{"formula": "tantalum nitride (TaN)", "sg": "Cmcm, No. 63", "measured": "TaN (phase not stated): density = 14.1 g/cm³ (X-ray density)", "xc": "r2SCAN", "crystallographic density D_x [g/cm³]": 15.07, "average distance from each atom to its closest neighbor [angstrom]": 2.230, "unit-cell edge length a [angstrom]": 2.897, "b [angstrom]": 5.033, "lattice parameter c [angstrom]": 5.893, "mean Ta-site bond distance (CN = 6) [angstrom]": 2.231}
{"formula": "TaV2W3C3", "sg": "P3m1, No. 156", "xc": "r2SCAN", "crystallographic density D_x [g/cm³]": 13.23, "average distance from each atom to its closest neighbor [angstrom]": 2.085, "unit-cell edge length a [angstrom]": 3.013, "lattice parameter c [angstrom]": 13.89, "mean V-site bond distance (CN = 3) [angstrom]": 2.035}